Calculated properties

formula	symmetry	case	method	result
Hf4ZrN5	R-3m	-	rev-vdW-DF2	ΔEf -2.08 eV/atom
tetragonal BaO₆SrZr₂	No. 123	+1.5% biaxial strain in the (001) plane, other dimensions held	rigid-ion Morse (force field)	strain energy per atom 8.921 meV per atom; average of the two in-plane principal stresses (tension taken as positive) 6.245 GPa
W3MoSe8	Pmm2	-2% biaxial strain in the (010) plane	CHGNet 0.3.0+D3(BJ) (machine-learned potential)	strain energy per atom 12.85 meV per atom; average of the two in-plane principal stresses (tension taken as positive) -4.887 GPa
monoclinic NbO₈TaY₂	No. 5	-2.4% biaxial strain in the (010) plane	SevenNet-l3i5 (machine-learned potential)	strain energy per atom 14.87 meV per atom; average of the two in-plane principal stresses (tension taken as positive) -7.953 GPa